With ωB97M-V//ωB97X-D3(BJ), we obtain for gaseous TeMe(NiPr2) (name: (diisopropylamido)(methyl)tellurium) a Te 5p share of the orbital emptied by vertical ionization of 93 % and a root-mean-square radius of the orbital emptied by vertical ionization of 1.7 Å. With RPBE, we obtain for a single Fe adatom at a B step (with a triangular microfacet) of Ir(111) an energy at the step's foot relative to the terrace of -0.645 eV. Calculations on the recoil ejection of CuO from the surface of initially bare Cu(111), then modified (added O: 4.6 per nm²) (kick along the outward normal to the group CuO as a whole with ligands that it shared with its neighbours, which has 9 Cu-Cu and 2 O-Cu bonds to the surface and whose Cu lies 1.10 Å below the highest atom, 0.66 nm² cell at 0 K) with RPBE on r2SCAN geometries (remark: the same calculation in r2SCAN missed its lab check on differences between elements' cohesive energies) yield a frozen-atom removal energy (to take neutral CuO far away with every atom frozen) of 4.72 eV. With HSE06, we obtain for F substituting for O paired with Ge substituting for Al in alpha-Al₂O₃ (R-3c) (charge +1, spin 1/2, about C1 symmetry, nucleus: O with 3 Al at 1.85 to 1.98 Å and 1 Ge at 2.13 Å, 2.13 Å from the atom with the most spin) (remark: this charge is never the stable one) an isotropic ¹⁷O hyperfine coupling a of -71.1 MHz, an axial ¹⁷O hyperfine coupling b (A∥ = a + 2b) of -14.6 MHz, a quadrupole coupling eQVzz/h of ¹⁷O of 2.48 MHz, a field-gradient asymmetry η of 0.34, a net spin on the atom (in its Voronoi cell) of 0.088 electrons and a net s spin on the atom (in its PAW sphere) of 0.008 electrons. Calculations on InGaZnO4 (R3m) with Sb on 11.1% of the Zn sites (1.4×10²¹ cm⁻³) (crystal with Ga and Zn in separate layers, periodic array of neutral dopants, at the undoped r2SCAN lattice, site symmetry m, no spin-orbit coupling) with TASK on r2SCAN geometries (remark: not checked against measurements; another form is close in energy, and other methods may prefer it) yield a mean energy of the Sb p level in the conduction band (above the valence band edge) of 5.68 eV, a bottom of the Sb p level in the conduction band (above the valence band edge) of 5.11 eV, a top of the Sb p level in the conduction band (above the valence band edge) of 6.45 eV, a filling of the Sb p level in the conduction band of 0.0 % and a share on Sb of the Sb p level in the conduction band of 33 %. Calculations on Ni substituting for Zr in monoclinic O₂Zr (spin-polarized, total moment 2 μB at charge state -2 and 1 μB at charge state -3) with r2SCAN (remark: one charge would lose its carrier to a band) yield a mass-weighted displacement ΔQ between the charge states (-2/-3) of 7.97 amu^½ Å and a largest displacement of an atom between the charge states (-2/-3) of 0.96 Å. Calculations on rock salt Al0.67Sc0.33N with Ca on 8.33% of the cation sites and Hf on 8.33% of the cation sites (stress-free, one quasi-random Al24Sc16Hf4Ca4N48 cell) with r2SCAN+rVV10 (remark: this method missed its lab check) yield an energy relative to the wurtzite phase of 44.4 meV per formula unit. Calculations on the reaction Al-N + HCl → Al-Cl + H-N of one molecule with one Al-N bond in Al₃O₃N glass (lowest value found among bonds of this type) with PBE0-D3(BJ) on r2SCAN+rVV10 geometries (remark: the same calculation in r2SCAN+rVV10 missed its lab check on reaction energies; a learned potential made the glass; the search is unsure in glasses with a metal; includes a lasting rearrangement of the glass) yield a reaction energy (from the free gas and the empty glass, negative if favourable) of -0.38 eV. Calculations on the nearest metal to an H on metal at an O vacancy holding one H (charge +1) in amorphous In-Zn-O with In:Zn = 1:1 with LAK on r2SCAN geometries (remark: such values missed their lab check, which had only other elements; a learned potential made the glass; some sites include a lasting rearrangement of the glass) yield a size of the quadrupole coupling C_Q of ¹¹⁵In (mean over 7 sites where that is In) of 205 MHz, a size of the quadrupole coupling C_Q of ¹¹⁵In (lowest of 7 sites where that is In) of 146 MHz, a size of the quadrupole coupling C_Q of ¹¹⁵In (highest of 7 sites where that is In) of 256 MHz, a scatter (1σ) of the size of the quadrupole coupling C_Q of ¹¹⁵In (over 7 sites where that is In) of 43 MHz, a size of the quadrupole coupling C_Q of ¹¹⁵In (mean over the 4 sites where it's bonded to 4 O and 1 H) of 210 MHz and a size of the quadrupole coupling C_Q of ¹¹⁵In (mean over the 3 sites where it's bonded to 5 O and 1 H) of 197 MHz. With r2SCAN+rVV10, we obtain for an isolated Mo adatom on Al(111) whose top layer contains Ru at a fraction of 1/4 (remark: the adatom is metastable, as it's lower once it enters or rearranges the surface; the adatom is partly embedded, or the surface buckles under it; functionals disagree on its spin; the added element's arrangement is assumed) a distance to the nearest Ru atom (at its lowest site) of 2.37 Å, a height above the clean surface's outermost atom (at its lowest site) of 0.98 Å and a magnitude of its Hirshfeld spin moment (at its lowest site) of 1.44 μB. Calculations on W substituting for Ru in Al₃Ru₂ (I4/mmm) with r2SCAN (remark: not checked against measurements) yield a solution energy (against bulk W and bulk Ru) of 2.52 eV. Calculations on the reaction O-TiCl3* + H2O → O-TiCl2(OH)* + HCl (co-reactant's ligand exchange; following O-H* + TiCl4 → O-TiCl3* + HCl; the grafted Ti is bonded to two O of the surface) on hydroxylated monoclinic HfO₂(-111) surface bearing 2.3 terminal OH and 2.3 bridging OH per nm² (1.31 nm² surface cell) with r2SCAN+rVV10 (remark: the saddle covers only part of the step) yield a zero-point correction to the activation barrier (from the adsorbed state) of -0.05 eV and a zero-point correction to the transition-state energy (relative to the separated reactants) of 0.06 eV. With r2SCAN+rVV10//rev-vdW-DF2, we obtain for the reaction Co(acac)2(g) + 4 SiH3Cl(g) → CoSi2(s) + 3/2 CH3CCC(CH3)O(g) + 2 SiCl2(g) + 5/2 CO(g) + 17/2 H2(g) (acac: acetylacetonate) (remark: this method missed its lab check, putting depositions too far uphill) an electronic reaction energy of 9.46 eV, a reaction free energy with each gas at 1 bar (200 °C) of 2.05 eV, a reaction free energy with each gas at 1 bar (300 °C) of 0.73 eV and a reaction free energy with each gas at 1 bar (400 °C) of -0.60 eV. Calculations on V migration by the vacancy mechanism in Ni3Si (Pm-3m) (on Ni's site, paired with a vacancy of Ni) with PBEsol on r2SCAN geometries (remark: the same calculation in r2SCAN missed its lab check; an upper bound) yield an activation energy of diffusion at a fixed vacancy concentration of 0.96 eV. With r2SCAN+rVV10, we obtain for the etch step (*NH)2(*O)Si(OH) + HF(g) + HF(g) → (*NH)2(*O)SiF + HF(g) + H2O(g) (HF replacing OH, with a second HF as the proton's relay) on amorphous Si₂N₂O surface with 1.7 NH₂/nm², 3.4 OH/nm² and 3.4 NH/nm² (cleavage of the 1.62 Å bond of the Si initially coordinated by O at 1.62 and 1.66 Å and N at 1.70 and 1.73 Å, cell area 1.18 nm²) (remark: one patch of a glass that a learned potential made; one site of one small amorphous model; the saddle covers only a later part of the step; the surface is metastable, as it has a lower form) a zero-point correction to the activation barrier (from the adsorbed state) of 0.09 eV and a zero-point correction to the transition-state energy (relative to the separated reactants) of 0.19 eV. With ωB97X-D3(BJ), we obtain for the gas-phase ligand exchange via proton transfer Al(C₂H₅)₃ + CH₃C(O)OH → Al(CH₃C(O)O)(C₂H₅)₂ + C₂H₆ an activation entropy at 298 K and 1 bar (from separated reactants, singlet path) of -191.8 J/(mol K) and a zero-point contribution to the activation enthalpy (from separated reactants, singlet path) of -1.2 kJ/mol. Calculations on a Ga atom (bonded to 4 O; 3.24 Å from the defect) at interstitial H (charge -1; as a hydroxyl; nearest metals Zn at 2.4 Å, Zn at 2.4 Å, Zn at 2.5 Å, Zn at 2.8 Å and In at 2.9 Å) in amorphous In-Ga-Zn oxide (In:Ga:Zn = 1:1:2) with LAK on r2SCAN geometries (remark: such values missed their lab check; a learned potential made the glass; it may ionize in a larger cell; metals trap two of the electrons, and in HSE06 such forms are almost never as stable as charge +1; includes a lasting rearrangement of the glass) yield a quadrupole coupling C_Q of ⁷¹Ga of 9.2 MHz. Calculations on an O atom (in C2H3O2; bonded to C, and to 2 Y of the surface) of reacted acetic acid (split into C2H3O2 (on Y) and H (on O)) on fluorinated bixbyite Y₂O₃(111) surface (3.1 bridging F/nm²) (surface coverage 0.52 nm⁻²) with r2SCAN+rVV10 (remark: other products may be lower) yield a bond length O-C of 1.29 Å, a shortest bond length O-Y (to the surface) of 2.55 Å, a longest bond length O-Y (to the surface) of 2.58 Å and a height above the adsorbate-free surface's top heavy atom of 0.1 Å. With ωB97M-V//ωB97X-D3(BJ), we obtain for the exit-channel complex of the gas-phase RuCl₄ + Zn(C₂H₅)₂ → Ru(C₂H₅)Cl₃ + Zn(C₂H₅)Cl ligand exchange (calculated as a singlet) (remark: not checked against measurements; a ground state's spin is unsure) an enthalpy at 298 K relative to the separated reactants of -241.7 kJ/mol. Calculations on a tetragonal P4mm KNbO₃(001) slab between two Ru-terminated RuAl(001) contacts held at the same potential (16 cation planes thick, ending in NbO₂ below and KO above, CsCl-type RuAl strained to fit the film, abrupt single-domain model, polarized away from the top interface) with r2SCAN+rVV10 (remark: not checked against measurements; the electrode is strained by up to 5.8%; carriers spilled into the film in r2SCAN+rVV10, so barriers and fields reflect a pinned band edge, not the interface) yield an out-of-plane polarization in the film's middle as a share of the bulk's of 85 %. With ωB97M-V/SMD//B3LYP-D4, we obtain for the second intermediate in the aqueous cleavage of the Si-O bond of Si(OH)3-OSi(CH3)3 (a cluster model of a silylated oxide or low-k film) by HF (3 further explicit waters, etchant at 1 mol/L, associative path; at this point: adduct) a Si-O Wiberg bond order (bond to the leaving group) of 0.41, an intrinsic atomic orbital charge on the central Si of 1.92 e, an intrinsic atomic orbital charge on the leaving O of -0.83 e and a Si-F Wiberg bond order (new bond) of 0.51. With r2SCAN+rVV10, we obtain for the reaction Hf-O + H2S → Hf-SH + H-O of one molecule with one Hf-O bond in amorphous HfSiO4 (at one 2.06 Å bond picked as typical, with the attacked Hf bonded to 6 O, and the leaving O to 3 Hf at angles of 111° and 115° to the bond, in the product) (remark: a learned potential made the glass; other bonds change too; the attacked bond doesn't fully break) a distance from the attacked Hf to the leaving O of 2.21 Å, a distance from the attacked Hf to the molecule's S of 2.75 Å, a distance from the molecule's S to the transferred H of 2.71 Å and a distance from the leaving O to the transferred H of 0.98 Å. Calculations on an O atom (bonded to 4 Zn; 3.46 Å from the defect) at an O vacancy (charge 0; the missing O was bonded to 2 In and 1 Zn; nearest metals In at 1.6 Å, Zn at 1.6 Å, In at 2.1 Å, Zn at 2.9 Å and Zn at 3.2 Å) in amorphous In-Zn-O with In:Zn = 1:2 with LAK on r2SCAN geometries (remark: such values missed their lab check; a learned potential made the glass) yield a quadrupole coupling C_Q of ¹⁷O of 1.93 MHz. With PBEsol, we obtain for interstitial H at the coherent interface of C54 TiSi2(001) with O-terminated α-quartz SiO2(0001) (one solute atom per 0.59 nm², matched at 1:1 surface cells, rotated by 0.1°, SiO2 strained by -2.9% and -3.4%, with a the shortest axis and c the longest) (remark: the same calculation in r2SCAN missed its lab check; an idealized interface, with no sites tried inside the SiO2; the fracture surfaces are metastable; the conductor would break within itself first; the bare oxygen-rich face may have a lower form) a Rice-Wang change in the work of separation per solute atom (negative if embrittling) (solute on the TiSi2 fracture surface) of -1.07 eV.